DFT results

crystal & case & method & remark & minimum segregation energy over all sites, relative to a substitutional site in bulk Ru (negative if bound) [eV] \\
\hline
Mn in the Σ7 (0001) twist grain boundary of HCP Ru & one solute atom per 1.33 nm² & PBEsol & the same calculation in r2SCAN missed its lab check & -0.08 \\